DFT results

| Crystal | Symmetry | Case | Method | Remark | Result |
|---|---|---|---|---|---|
| wurtzite zinc(II) oxide | - | Ru-for-Zn substitution (Ru_Zn), charge +3, spin 1/2, about Cs symmetry, nucleus: O with 1 Ru at 1.77 Å and 2 Zn at 2.17 Å, 1.77 Å from the atom with the most spin | r²SCAN on HSE06 geometries | - | net spin on the atom (in its Voronoi cell) 0.152 electrons |
| amorphous InGaZnO4 of low density (5.24 g/cm³) | - | O atom (bonded to 2 In and 1 Ga; to 1 In, 1 Ga and 1 Zn without the defect; 3.19 Å from the defect) at an O vacancy (charge +2; the missing O was bonded to 2 In and 2 Zn; nearest metals In at 2.0 Å, Zn at 2.2 Å, Zn at 2.3 Å, Ga at 3.4 Å and Ga at 3.8 Å) | HSE06 on r²SCAN geometries | such values missed their lab check; a learned potential made the glass; includes a lasting rearrangement of the glass | quadrupole coupling C_Q of ¹⁷O 4.61 MHz |
| amorphous Al2O3 with 7.2 OH/nm² | - | reaction O-H* + Mo(PhEt)2 → O-Mo(PhEt)(PhEt·H)* (Mo(PhEt)2 = bis(ethylbenzene)molybdenum) at a full inhibitor layer of acetylacetone (enol) (bound by Hacac + OH* → C5H7O2* + H2O; 3.6 per nm²), 1.11 nm² surface unit cell | HSE06-D3(BJ)//r²SCAN+rVV10 | not checked against measurements; one patch of a glass that a learned potential made; the slab has a lower form | reaction energy (from the separated reactants to the adsorbed products) 2.85 eV |
| surface reaction BH3* → BH2* + H* over Rh(111) in the presence of 1.3 adsorbed acac groups per nm² | - | 1.57 nm² cell, acac: acetylacetonate | r²SCAN+rVV10//rev-vdW-DF2 | the same calculation in rev-vdW-DF2 missed its lab check on clean surfaces' barriers; a bond is so stretched that an adsorbate may be little more than its pieces; the slab's lower magnetic state isn't used | reverse activation barrier from the separately adsorbed products 0.25 eV |
| cubic zinc-blende GaN with 25% of the cations substituted by La | - | zero pressure, one Ga36La12N48 SQS | r²SCAN+rVV10 | - | mean Bader charge of Ga 1.60 e; mean Bader charge of La 1.82 e; mean Bader charge of N -1.65 e |
| near-interface C dangling bond backed by three Si, SiO2 on 4H-SiC(11-20) | - | distance 0.9 Å from interface 2 into 4H-SiC | DFT (r2SCAN) | one site in one model; shallow levels aren't counted | stable charge with the Fermi level at the VBM of 4H-SiC 0.00 e; stable charge with the Fermi level at the CBM of 4H-SiC -1 e |
| gas-phase reaction InH2Ph → InH2 + Ph | - | - | ωB97M(2)//PBE0-D3(BJ) | not checked against measurements | bond dissociation enthalpy at 298 K 320.9 kJ/mol |
| Si0.5Ge0.5(100)-(2×1):H (one H per dimer atom) | - | etch step (*Si)SiH3 + *Ge-H → *Si + *Ge + SiH4(g) (SiH4 leaving, with a neighbour's H; once the site has reacted with 2 H2), Si center with initial d(Si–H) = 1.48, 1.48, 1.49 Å and d(Si–Si) = 2.35 Å, breaking the 2.35 Å bond, cell area 1.22 nm² | transition-state theory on HSE06-D3(BJ)//r²SCAN+rVV10 | r2SCAN+rVV10 missed its lab check on barriers; one random arrangement of the alloy | log10 of the rate constant of crossing the barrier in s⁻¹ (25 °C) -14.4; log10 of the rate constant of crossing the barrier in s⁻¹ (250 °C) -2.0; log10 of the rate constant of crossing the barrier in s⁻¹ (600 °C) 4.7 |
| reaction (MeCp)* → cyclo[C(CH2)CHCHCHCH]* + H* on Sc/Si-terminated ScSi(010) (axes c < a < b) | - | - | optB88-vdW//rev-vdW-DF2 | not checked against measurements | reaction energy (each species adsorbed separately) -0.01 eV |
| amorphous TiO2 with 4.1 OH/nm² | - | H2O adsorbed on a full inhibitor layer of bis(dimethylamino)dimethylsilane (bound by SiMe2(NMe2)2 + H* → SiC4H12N* + C2H7N; 2.0 per nm²), at a gas pressure of 10 Pa, in a 1.46 nm² simulation cell | transition-state theory on rev-vdW-DF2//r²SCAN+rVV10 | r2SCAN+rVV10 missed its lab check on layers' densities and losses; one patch of a glass that a learned potential made | log10 of the equilibrium fractional coverage by the intact molecule, ignoring reactions (250 °C) -7.1 |
| hexagonal La2O3 | P-3m1 | interstitial H, charge +1, Cs symmetry, atom: the defect's H, with 1 O and 3 La as neighbours | DFT (r2SCAN) | the structure may be metastable in r2SCAN | on-site force constant (stiffest axis, with all other atoms held) 42.9 eV/Å²; on-site force constant (middle axis, with all other atoms held) 4.85 eV/Å²; on-site force constant (softest axis, with all other atoms held) 0.95 eV/Å²; harmonic zero-point energy with H less that with D 89 meV |
| amorphous indium gallium zinc oxide with an atomic ratio of In:Ga:Zn = 3:1:1 | - | In atom (neighbours O at 2.04, 2.11, 2.15, 2.17, 2.24 and 2.25 Å; nearest metal Zn at 2.91 Å; 3.69 Å from the defect) at interstitial H (charge 0; as H on metal; nearest metals Zn at 1.7 Å, In at 1.9 Å, In at 3.4 Å, In at 3.5 Å and Zn at 3.6 Å) | LAK on r²SCAN geometries | a learned potential made the glass; the structure isn't a minimum in HSE06; the isotropic part lacks core polarization; this form is never the stable one in HSE06 | isotropic ¹¹⁵In hyperfine coupling -61.8 MHz; principal ¹¹⁵In hyperfine value (smallest in size) -60.7 MHz; principal ¹¹⁵In hyperfine value (middle in size) -61.4 MHz; principal ¹¹⁵In hyperfine value (largest in size) -63.3 MHz |
| reaction SiCl3(OSiH3)(g) + e⁻ → SiCl3(g) + SiH3O⁻(g) | - | - | r²SCAN-D4//ωB97X-D3(BJ) | not checked against measurements | thermochemical threshold energy at 0 K 2.35 eV |
| AlCu | C2/m | Co-for-Cu substitution (Co_Cu), Cu 4i site having Al as its 1NN at 2.38 Å, cell setting with β = 125° | LAK + defect scattering theory | not checked against measurements | residual resistivity in the dilute limit (averaged over directions) 5.10 μΩ cm per at.% |
| asymmetric coincidence-site-lattice GB in bcc W, Σ = 75, 52.2°, (3 -4 0)/(2 -11 10), with C interstitial | - | site ranked 2 of 135 by stability with a machine-learned interatomic potential (1 = most stable), 0.66 solute atoms/nm² | DFT (r2SCAN) | - | shortest C-W distance 2.16 Å; Bader charge of the C solute -1.58 e; Voronoi volume of the C solute 11.1 Å³ |
| intermediate in the aqueous cleavage of the Si-F bond of Si(OH)3-F by water (helped by HF) | - | 3 further explicit waters, etchant at 1 mol/L, associative path; at this point: adduct | B3LYP-D4/C-PCM | - | Si-F distance (bond to the leaving group) 1.708 Å |
| β-silicon nitride | - | H–Ti defect pair (H_i–Ti_Si), charge 0, spin 1/2, about Cs symmetry, nucleus: Si with 4 N at 1.67 to 1.74 Å, 3.2 Å from the atom with the most spin | hybrid DFT (HSE06) | - | net spin on the atom (in its Voronoi cell) 0.007 electrons; net s spin on the atom (in its PAW sphere) 0.003 electrons; net p spin on the atom (in its PAW sphere) 0.004 electrons |
| baddeleyite (zirconium oxide) | - | Ru interstitial (Ru_i), μi = μi(pure element) for every species | rev-vdW-DF2 with HSE06 band edges | a lower state may be missing; not checked against measurements | formation energy with Fermi level in mid gap 3.77 eV; most stable charge with Fermi level in mid gap 2 e |
| reactant complex of the gas-phase ligand exchange RhCp(CO)2 + Al(CH3)3 → Rh(CH3)(CO)2 + Al(CH3)2Cp | - | singlet state | ωB97X-D3(BJ) | - | entropy at 298 K and 1 bar relative to the separated reactants -194.3 J/(mol K); Rh-Al distance (additional bond between the two reactants) 2.74 Å; Rh-Al Mayer bond order (additional bond between the two reactants) 0.15; total Hirshfeld charge on the first reactant's atoms 0.36 e |
| copper (Cu) | Fm-3m | atomic nitrogen adsorbed on the (111) surface, close-packed B step (triangular riser) of the non-reconstructed (332) vicinal face, 11.7 Å terrace width, N line density 1 per 7.6 Å of step | r²SCAN+rVV10 on rescaled PBEsol geometries | not checked against measurements | binding energy to the step (from its best terrace site to its best step site, positive if it gathers at steps) 0.31 eV; change in the step energy per length (on moving the N from the terrace to the step) -41 meV/Å; log10 of the ratio of its best step site's occupancy to its best terrace site's (dilute Boltzmann estimate at 25 °C) 5.2; log10 of the ratio of its best step site's occupancy to its best terrace site's (dilute Boltzmann estimate at 200 °C) 3.3; log10 of the ratio of its best step site's occupancy to its best terrace site's (dilute Boltzmann estimate at 400 °C) 2.3 |
| initially bare bixbyite In2O3(111), after replacing 3.4 O per nm² by S | - | surface unit cell of 1.78 nm² | r²SCAN+rVV10 | - | number of broken back bonds in the cell 0.0 |
| dissociation of aqueous [GaCl3(H2O)] into H⁺ and [GaCl3(OH)]⁻ | - | - | LC-ωPBE-D3(BJ)/SMD//B3LYP-D4 with no outer waters and a literature proton hydration energy | the same calculation in ωB97M-V/SMD missed its lab check; the method's mean absolute error on like measurements is 4.1 log units | pKa at 25 °C -1.4 |
| an O vacancy in a stack of amorphous Al2O3 between Mo(110) electrodes | - | 8.9 Å from the electrode's outer plane at interface 1, in the amorphous Al2O3, at a site bonded to 3 Al, 8.9×10¹³ per cm² | hybrid DFT (HSE06) | one site in one model; unstable Bader basins | number of Bader electrons that the electrode gains from the defect -0.05 |
| α-cristobalite SiO2(101) slab with a surface Cl density of 4.9 atoms/nm² | - | surface Si atom (bonded to 4 O; 2.9 Å below the surface's top heavy atom; one of 4 alike) | r²SCAN ΔSCF on r²SCAN+rVV10 geometries | its lab check passed, but had no case like this | core-level Si 2p3/2 binding energy (from the vacuum level, calibrated to one measured line) 109.10 eV |